First-principles data

According to PET-OMat-S (machine-learned potential), the Mn₂SiGe (100) surface (P2₁) (13.7 Å film) has a surface formation energy of 1.44 J/m². According to PBE+D3(BJ), Be₂Cd₂Se₃Te (Pmm2) has an electron band mass of 0.13 m0. According to r2SCAN, the Cl(Te) defect (6-fold site) in a sheet of GeIn₂Te₄ (25% Cl) (remark: doubtful) has an electron work function of 4.41 eV. At the HSE06 level, Mg₂SnSiN₄ (I-4) shows a computed electronic band gap of 3.43 eV. At the PBEsol level, the (001) surface of LaCoAl4 (Pmma) (13.8 Å film) shows an electron work function of 3.20 eV. According to PBEsol, Mg3Zn2CdS3Se3 (P31m) has a static dielectric constant of 8.5. According to r2SCAN+rVV10, the Ni(Mn) defect in CaMnAsBi (I-4m2) (under +3% of biaxial strain in the (001) plane (on the ordered crystal's own axes), 1 in 10) (remark: doubtful: the moment doesn't fit the electron count, so bands are partly filled on this k-mesh) has a net spin magnetization integrated over the cell of 3.349 μB and a maximum local spin moment of 3.995 μB. According to LAK, the Ta(Ti) defect in TiNb₃Mo₂C₃ (P3m1) (1 in 4) has an electronic DOS in a window of about ±0.4 eV centered on the Fermi energy of 0.445 states/eV per atom.